Computed values

Au [Fm-3m], unsupported nanowire of diameter 1.56 nm with its axis along [100], made, 45 atoms per unit cell, T = 300 K, transport along the wire axis, projected onto atomic spheres | DFT-r2SCAN | share of the ballistic conductance (on the undercoordinated atoms) 52.0 %
isolated neutral P–Co diatomic system, lowest state found, repulsive part of V(R), classical collision of moving P with stationary Co, lab-frame projectile energy | scalar-relativistic r²SCAN (remark: not checked against measurements) | nuclear stopping cross section (at 153 eV) 194 eV Å² | nuclear stopping cross section (at 458 eV) 361 eV Å² | nuclear stopping cross section (at 1526 eV) 608 eV Å² | nuclear stopping cross section (at 4577 eV) 848 eV Å²
TiCl4 adsorbed on hydroxylated MgO(111), with 13.1 bridging OH per nm², coverage 1.09 × 10¹⁴ cm⁻², molecular state | r²SCAN+rVV10 (remark: a bond of the surface opens) | net Bader charge on the adsorbate -0.40 e | vacuum level shift on adsorption 3.46 eV
the reaction Rh(acac)2* + O* → Rh(acac)* + CH3C(O)2CHC(CH3)O* on Rh(211), acac: acetylacetonate | harmonic transition-state theory on rev-vdW-DF2 (remark: this method missed its lab check on barriers; DFT didn't follow the whole path; further bonds break past the saddle) | log10 of the forward rate constant in s⁻¹ (200 °C, per site at unit coverages) -5.7 | log10 of the forward rate constant in s⁻¹ (300 °C, per site at unit coverages) -2.4 | log10 of the forward rate constant in s⁻¹ (400 °C, per site at unit coverages) -0.1 | log10 of the backward rate constant in s⁻¹ (300 °C, per site at unit coverages) 3.5
reaction [GeF4–F]⁻(aq) + H2O (Ge–F bond scission), model with 3 extra explicit waters, reacting associatively in pure water | LC-ωPBE-D3(BJ)/SMD//B3LYP-D4 (remark: this method missed its lab check; the change with temperature is unreliable) | log10 of the Eyring rate per bond in s⁻¹ (80 °C, in pure water) 4.0 | log10 of the Eyring rate per bond in s⁻¹ (160 °C, in pure water) 5.5
aqueous Sc-N scission with OH⁻ as the etching species (Sc(OH)2(H2O)-NHSc(OH)2(H2O) cluster for ScN), with 3 extra water molecules treated explicitly, 1 mol L⁻¹ etchant, via hydrolysis | PBE0-D3(BJ)/SMD//B3LYP-D4 (remark: this method missed its lab check; the metal has fewer neighbors than in many solids, so may react far more easily than its film; the metal may hold too few waters; ωB97M-V's barriers on metals are below measured ones; forms with a further bridge, which can be much lower, were left out) | Gibbs energy barrier at 25 °C (largest rise from the reactants or any minimum reached first) 34.9 kJ/mol | log10 of the Eyring rate per bond in s⁻¹ (25 °C, 1 mol/L of etchant) 6.7
NH2/H-terminated AlN(10-10) (one NH2 on each top-layer Al, one H on each top-layer N), C atom (in CH5AlN; bonded to 3 H and Al) of the adsorbed product of the step N-AlMe2* + NH3 → N-AlMe(NH2)* + CH4 (earlier: AlMe3 monomer binds at N-H and loses Me as CH4), surface concentration Γ = 1.08 nm⁻² | HSE06 ΔSCF on r²SCAN+rVV10 geometries (remark: its lab check passed, but had no case like this; the product may have lower forms) | core-level C 1s binding energy (from the vacuum level of the adsorbate-free surface, calibrated to one measured line) 287.88 eV
an O vacancy in amorphous In-Ga-Zn oxide (In:Ga:Zn = 1:3:2), mean over samples | HSE06 + transition-state theory with r²SCAN prefactors (remark: a learned potential made the glass; not checked against measurements) | log10 of the defect's diffusivity in cm²/s (at 100 °C, Fermi level at the conduction band minimum, with trapping at charge 0) -26.5 | log10 of the defect's diffusivity in cm²/s (at 200 °C, Fermi level at the conduction band minimum, with trapping at charge 0) -21.1 | log10 of the defect's diffusivity in cm²/s (at 300 °C, Fermi level at the conduction band minimum, with trapping at charge 0) -17.6 | log10 of the defect's diffusivity in cm²/s (at 400 °C, Fermi level at the conduction band minimum, with trapping at charge 0) -15.1
CH3CHCH2 on the Al-terminated (001) surface of θ-phase CuAl2 | detailed balance with unit sticking on rev-vdW-DF2 (remark: this method missed its lab check on binding energies) | log10 of the desorption rate constant in s⁻¹ (200 °C) 6.3 | log10 of the desorption rate constant in s⁻¹ (300 °C) 8.3 | log10 of the desorption rate constant in s⁻¹ (400 °C) 9.6
beta-Si3N4, interstitial Fe atom, total magnetic moment 4 μB for q = +2 and 3 μB for q = +1 | DFT-HSE06 | mass-weighted displacement ΔQ between the charge states (+2/+1) 0.79 amu^½ Å | largest displacement of an atom between the charge states (+2/+1) 0.06 Å
bare rutile TiO2(110), ordered monolayer of the phosphonic acid C8H19O3P (R-PO(OH)2 → RPO3H* + H*, R = octyl, H* on a surface anion) | r²SCAN+rVV10 on rev-vdW-DF2 geometries (remark: this kind of calculation missed its lab check; sensitive to the slab's thickness; at one density or more, not every molecule is bonded to the surface; at one density or more, protons moved, so the layer isn't quite the equation's product) | packing density with the lowest energy per molecule (out of 2.61, 3.49 and 5.23) 2.61 molecules/nm²
Si nitride Si-N scission by NH3 (Si(NHSiH3)2F-NHSiH3 cluster, aqueous phase), 3 extra explicit H2O, [etchant] = 1 M, associative alternative to the lowest pathway found | LC-ωPBE-D3(BJ)/SMD//B3LYP-D4 (remark: this method missed its lab check; ωB97M-V's Si-N barriers are far below those from measured etch rates) | Gibbs energy barrier at 25 °C (largest rise from the reactants or any minimum reached first) 81.5 kJ/mol
hcp Co, substitutional Zn | DFT-PBEsol (remark: the same calculation in RPBE missed its lab check) | lowest principal value of the elastic dipole (positive if it expands the crystal) 2.8 eV | middle principal value of the elastic dipole (positive if it expands the crystal) 2.8 eV | highest principal value of the elastic dipole (positive if it expands the crystal) 3.2 eV
low-density a-InGaZnO4 model with ρ = 5.53 g·cm⁻³, O atom (bonded to 2 In, 1 Ga and 1 Zn; 3.40 Å from the defect) at interstitial H (charge +1; as a hydroxyl; nearest metals Ga at 2.3 Å, In at 2.8 Å, In at 2.9 Å, In at 3.2 Å and In at 3.3 Å) | DFT-r2SCAN (remark: not checked against measurements; a learned potential made the glass; without the cell's charged background, about 0.2 eV higher per unit of positive charge; with the core hole its sign may differ) | initial-state O 1s binding-energy shift (relative to its element's mean in the defect-free film) 0.05 eV | initial-state O 1s binding-energy shift (relative to the same atom without the defect) 0.06 eV
Si vacancy on Si-terminated A15 Mo3Si(110), most stable termination, unreconstructed | DFT-PBEsol (remark: the same calculation in r2SCAN missed its lab check on pure metals' adatoms) | migration barrier (along [001]) 2.38 eV | activation energy of diffusion, formation plus migration (along [001], stoichiometric crystal at 300 °C) 4.08 eV | migration barrier (across [001]) 2.49 eV | activation energy of diffusion, formation plus migration (across [001], stoichiometric crystal at 300 °C) 4.20 eV
Sr-doped tetragonal (P42/nmc) ZrO2 with Sr on 3.12% of cation sites and compensating vacancies on 1.56% of O sites, 0 GPa, Zr31SrO63 quasirandom supercell, single configuration | r²SCAN+rVV10 | mean Born effective charge of Sr 2.63 e | mean Born effective charge of Zr 5.42 e | mean Born effective charge of O -2.71 e
Cu [Fm-3m], Cl-O pair (Cl on Cu's site and interstitial O), 108-site supercell | PBEsol on rescaled r²SCAN geometries (remark: not checked against measurements) | binding energy (of the most stable configuration found, positive if they attract) 0.473 eV
the gas-phase dissociation Zn(OH)(acac) → Zn(acac) + OH, acac: acetylacetonato | PBE0-D3(BJ)//ωB97X-D3(BJ) (remark: not checked against measurements) | bond dissociation energy at 0 K 4.06 eV
gas-phase dissociation SnCl4(NCMe)⁺ → SnCl3(NCMe)⁺ + Cl, NCMe: acetonitrile | ωB97M-V//ωB97X-D3(BJ) (remark: not checked against measurements) | dissociation energy at 0 K 0.38 eV
LaRuGe3 [I4mm], r2SCAN structure | LAK + Boltzmann transport with a constant relaxation time (remark: the same calculation in r2SCAN missed its lab check on Hall coefficients for a constant mean free path) | ordinary weak-field Hall coefficient at 295 K (negative if electron-like) (field along a) 1.92 ×10⁻¹⁰ m³/C | ordinary weak-field Hall coefficient at 295 K (negative if electron-like) (field along c) 3.49 ×10⁻¹⁰ m³/C | ordinary weak-field Hall coefficient at 295 K (negative if electron-like) (averaged over directions) 2.44 ×10⁻¹⁰ m³/C
reaction Ti(CH3CH(CH3)O)4* → Ti(CH3CH(CH3)O)3(CH3C(CH3)O)* + H* on Al-terminated Al3Ti(110) | r²SCAN+rVV10//rev-vdW-DF2 (remark: this method puts whole depositions too far uphill) | reaction energy (each species adsorbed separately) 0.59 eV
BAs [F-43m], Frank partial of interstitial type, Burgers vector 1/3⟨111⟩, line along ⟨110⟩, fault plane (111), core structure: 5/7 ring, with every atom fourfold, dipole array with cores 17 Å apart | HSE06 on r²SCAN geometries (remark: not checked against measurements; the cell has little or no gap, so it may not be converged; an electronic state is unsure) | line energy (core, elastic and stacking fault parts, mean of the As and B cores) 2.006 eV/Å
Σ5 (001) twist grain boundary in bcc W | r²SCAN + Landauer transport (remark: this method missed its lab check; may not be converged) | specific resistance 2.01 fΩ m² | mean electron reflection probability 64.0 % | Landauer conductance per area 0.3180 ×10¹⁵ S/m²
gas-phase oxidative addition Ir(EtCp) + NH3 → IrH(EtCp)(NH2) | PW6B95-D3(BJ)//ωB97X-D3(BJ) (remark: the same calculation in ωB97M-V missed its lab check on transition metals' reaction enthalpies; strong spin-orbit coupling is left out) | reaction enthalpy at 298 K -293.9 kJ/mol
short-circuited IrAl/BaTiO3/IrAl (001) heterostructure with Ir-terminated IrAl and with BaTiO3 in the tetragonal P4mm phase, abrupt interfaces, CsCl-type IrAl strained to match a single-domain, TiO2-terminated film of 17 cation planes | PBEsol with a finer k-mesh on r²SCAN+rVV10 geometries (remark: the same calculation in HSE06 missed its lab check; the electrode is strained by up to 6.2%; carriers spilled into the film in r2SCAN+rVV10, so barriers and fields reflect a pinned band edge, not the interface) | electron barrier (interface that the polarization points away from) 0.23 eV | electron barrier (interface that the polarization points toward) -0.22 eV | hole barrier (interface that the polarization points away from) 1.58 eV | hole barrier (interface that the polarization points toward) 2.03 eV
Al2O3 on (0001) GaN, interstitial H (charge +1; 3.5 Å into the amorphous Al2O3 from the interface at the N face (000-1) of GaN; nearest its centre are H at 0.0 Å, O at 1.0 Å and O at 1.9 Å) in a stack | PBEsol on HSE06 geometries (remark: atoms' shifts narrowly missed their lab check; one small model of the interface; the glass has partly ordered; includes a wider rearrangement of the stack) | initial-state O 1s binding-energy shift caused by the defect (one atom 1.0 Å from the defect's centre) 1.09 eV | initial-state O 1s binding-energy shift caused by the defect (one atom 1.9 Å from the defect's centre) 0.74 eV | initial-state Al 2p binding-energy shift caused by the defect (one atom 2.3 Å from the defect's centre) 0.14 eV | initial-state O 1s binding-energy shift caused by the defect (one atom 2.4 Å from the defect's centre, the lower in value of 2 sorts there) 0.26 eV | initial-state O 1s binding-energy shift caused by the defect (one atom 2.4 Å from the defect's centre, the higher in value of 2 sorts there) 0.52 eV | initial-state O 1s binding-energy shift caused by the defect (one atom 2.5 Å from the defect's centre) 0.21 eV
WSi2 [I4/mmm], random distribution of tungsten vacancies, 12.2 defects per 100 lattice sites, i.e. 37% of the W sublattice | r²SCAN on PBEsol geometries (remark: many defects may have changed form on relaxing; a cell changed shape, which a film might not allow) | density of states at the Fermi level 0.20 states/(eV atom)
B33 ZrPd, crystal structure from r2SCAN, cell edges a, c, b in order of increasing length | LAK + Boltzmann transport with a constant relaxation time (remark: the same calculation in r2SCAN missed its lab check on Hall coefficients for a constant mean free path; the lattice has imaginary phonons at 295 K in one or more functionals) | ordinary weak-field Hall coefficient at 295 K (negative if electron-like) (field along a) -7.09 ×10⁻¹⁰ m³/C | ordinary weak-field Hall coefficient at 295 K (negative if electron-like) (field along b) -0.081 ×10⁻¹⁰ m³/C | ordinary weak-field Hall coefficient at 295 K (negative if electron-like) (field along c) -4.48 ×10⁻¹⁰ m³/C | ordinary weak-field Hall coefficient at 295 K (negative if electron-like) (averaged over directions) -3.88 ×10⁻¹⁰ m³/C
HCOOH* + F* → HCOO* + HF* on Mo(110) (7.1 F/nm² precoverage), periodic surface cell of 1.12 square nanometres | harmonic transition-state theory on optB88-vdW//rev-vdW-DF2 (remark: the same calculation in rev-vdW-DF2 missed its lab check on clean surfaces' barriers; the layer rearranges into a higher form than its reference, and a lower one may exist) | log10 of the forward rate constant in s⁻¹ (200 °C, per site at unit coverages) 9.0 | log10 of the forward rate constant in s⁻¹ (300 °C, per site at unit coverages) 9.6 | log10 of the forward rate constant in s⁻¹ (400 °C, per site at unit coverages) 10.1
gaseous WHF3, name: trifluorohydridotungsten | ωB97M-V//ωB97X-D3(BJ) (remark: a ground state's spin is unsure) | change in the anion's energy on relaxing from the neutral's geometry -1.32 eV
amorphous In-Ga-Zn oxide (In:Ga:Zn = 3:1:1), metal atom (of those within 4 Å) whose 1s level changes most at interstitial H (charge +1) | HSE06 ΔSCF on r²SCAN geometries (remark: not checked against measurements; a learned potential made the glass; some sites include a lasting rearrangement of the glass) | scatter (1σ) of the core-level In 3d binding-energy shift (over 11 sites where that is In) 0.18 eV
SiH3SiH2(a) → SiH3(a) + SiH2(a) on the (110) face of CsCl-prototype RuSi terminated by both Ru and Si | harmonic transition-state theory on optB88-vdW//rev-vdW-DF2 (remark: the same calculation in rev-vdW-DF2 missed its lab check on barriers) | log10 of the backward rate constant in s⁻¹ (300 °C, per site at unit coverages) 7.8